Calculated properties

compound, symmetry, case, method, remark, result
alpha-quartz GeO2, P3121, "N on O's site next to Y on Ge's site, in its lowest form at each charge", DD-r2SCAN, the pair may not be bound; the supercell may bias an open shell's anisotropy; not checked against measurements, "lowest principal value of the elastic dipole (positive if it expands the crystal) (charge -1, Fermi level at the valence band top) 1.5 eV; middle principal value of the elastic dipole (positive if it expands the crystal) (charge -1, Fermi level at the valence band top) 6.4 eV; highest principal value of the elastic dipole (positive if it expands the crystal) (charge -1, Fermi level at the valence band top) 10.1 eV"
3C-SiC, F-43m, "Al on Si's site next to B on C's site, in its lowest form at each charge", DD-r2SCAN, the pair may not be bound; not checked against measurements, "lowest principal value of the elastic dipole (positive if it expands the crystal) (charge -2, Fermi level at the valence band top) 13.0 eV; middle principal value of the elastic dipole (positive if it expands the crystal) (charge -2, Fermi level at the valence band top) 13.9 eV; highest principal value of the elastic dipole (positive if it expands the crystal) (charge -2, Fermi level at the valence band top) 13.9 eV"
ZrSiO4, I41/amd, "F on O's site next to a vacancy of O, in its lowest form at each charge", HSE06, not checked against measurements, "lowest principal value of the elastic dipole (positive if it expands the crystal) (charge -1, Fermi level at the valence band top) -3.0 eV; middle principal value of the elastic dipole (positive if it expands the crystal) (charge -1, Fermi level at the valence band top) -1.7 eV; highest principal value of the elastic dipole (positive if it expands the crystal) (charge -1, Fermi level at the valence band top) 5.0 eV"
beta-Ga₂O₃, -, "S_O-Oᵢ complex, global-minimum configuration found for each charge state", DD-r2SCAN, the pair may not be bound; not checked against measurements, "lowest principal value of the elastic dipole (positive if it expands the crystal) (charge -2, Fermi level at the valence band top) 33.7 eV; middle principal value of the elastic dipole (positive if it expands the crystal) (charge -2, Fermi level at the valence band top) 39.9 eV; highest principal value of the elastic dipole (positive if it expands the crystal) (charge -2, Fermi level at the valence band top) 41.3 eV"